Computed values

According to transition-state theory on r²SCAN+rVV10, the reaction [C4H10O3Si]H* + Ru(EtCp)2 → [C4H10O3Si]Ru(EtCp)* + EtCpH (Ru(EtCp)2 = bis(ethylcyclopentadienyl)ruthenium) at a full inhibitor layer of butyltrihydroxysilane (bound by Si(nBu)(OH)3 + NH2* → SiC4H11O3* + NH3; 3.4 per nm²) on a-Si3N4 surface bearing 4.3 NH2 groups and 4.3 NH groups per nm² (1.16 nm² supercell, gas pressure 10 Pa) (remark: not checked against measurements; its edge-sharing tetrahedra may be unusually reactive; one patch of a glass that a learned potential made; the slab has a lower form; with estimated vibrations) has a log10(r_net / s⁻¹) per site at 150 °C, competing reactions neglected of -26.6, a log10(r_net / s⁻¹) per site at 250 °C, competing reactions neglected of -21.8 and a log10(r_net / s⁻¹) per site at 350 °C, competing reactions neglected of -18.5.

According to r²SCAN+rVV10//rev-vdW-DF2, the reaction Ti(CH3CH(CH3)O)3(NH)* → Ti(CH3CH(CH3)OH)(CH3CH(CH3)O)2N* on N/Ti-terminated TiN(100) (remark: the same calculation in rev-vdW-DF2 missed its lab check; no saddle, and the path may rise further) has a maximum energy along the proposed reaction path, relative to the adsorbed reactant of 1.71 eV.

At the HISS level, near-interface V_O for SiO2 on the polar c-plane faces of 4H-SiC (3.1 Å into the amorphous SiO2 from interface 1, the Si face, (0001), of 4H-SiC against SiO2, at a site bonded to 2 Si, Fermi level at the VBM of 4H-SiC, against O2 molecules) (remark: one site in one model; not checked against measurements) shows a defect formation energy E_f for q = +2 of 4.25 eV, a defect formation energy E_f for q = +1 of 5.72 eV and a defect formation energy E_f for q = 0 of 6.24 eV.

According to B2GP-PLYP-D3(BJ)//ωB97X-D3(BJ), the gas-phase dissociative electron attachment e⁻ + Ir(acac)(C4H6) → Ir(C4H6)⁻ + acac (acac: acetylacetonato, ligand: butadiene) (remark: not checked against measurements) has a thermochemical threshold Eth(0 K) of 4.23 eV.